Computed values

According to r²SCAN, AgLi3Cl4 in No. 31 has a mean Bader charge on lithium atoms of 0.90 e, a mean Bader charge on silver atoms of 0.58 e and a mean Bader charge on chlorine atoms of -0.82 e.